First-principles data

r2SCAN run on single B atom inserted into amorphous Ti42Si8N50, mean across simulation cells, at the energetically most favorable site (remark: a most stable site has a host atom moved to another place, and a lower one may have been missed; a learned potential made the glass) finished: distance from B to the nearest host atom = 1.61 Å, coordination number of B = 6